Computed values

Formula, System, Functional, Remark, Ground-state QTAIM charge of Mo [e], "Bader charge on core-ionised Mo, counting the hole's positive charge [e]", Highest minus lowest initial-state Mo 3d5/2 core-level shift (CLS) among like atoms [eV]
uncovered (110) face of molybdenum, "surface Mo atom (bonded to 10 Mo, and to N and Sn of the adsorbate; 0.2 Å above the adsorbate-free surface's top heavy atom; one of 3 alike) beside reacted Sn(NMe2)4 (split into C4H12N2Sn (on Mo) and 2 × C2H6N (on Mo)), adsorbate coverage of 0.89 per nm²", r²SCAN on r²SCAN+rVV10 geometries, other products may be lower, 0.26, -0.18, 0.08